Simulation summary

Crystal  Symmetry  Functional  Remark  Formation enthalpy [eV per atom]
CaSi$_6$N$_8$  No. 44  PBE  doubtful: it includes the strain energy of another functional's geometry  -1.0
PtNiGeSi  Pmn21  PET-OMat-S (machine-learned potential)  -  -0.5
MoTaS$_2$Se$_2$  No. 6  PBE+D3(BJ)  -  -0.9
ordered In$_{0.25}$Sc$_{0.75}$N  No. 187  RPBE  doubtful: it includes the strain energy of another functional's geometry  -1.3
GaAuSTe  No. 6  PBE  -  -0.1
InMgGe  No. 216  PBEsol  -  0.0
ordered In$_{0.6}$Ga$_{0.4}$Sb$_{0.8}$As$_{0.2}$  No. 160  LDA  -  -0.1
SnPbSe$_2$Te  No. 160  LDA  doubtful: it includes the strain energy of another functional's geometry  -0.3
NdV3P3  Pmc21  PBE  -  -0.6
ordered Mg$_{0.5}$Zn$_{0.5}$S  No. 160  LDA  -  -1.2
BaSn2P2  I4/mmm  PET-MAD-S 1.6 (machine-learned potential)  -  -0.3
Cd$_3$Sn$_2$Se$_4$Te  No. 107  PET-MAD-S 1.6 (machine-learned potential)  -  -0.5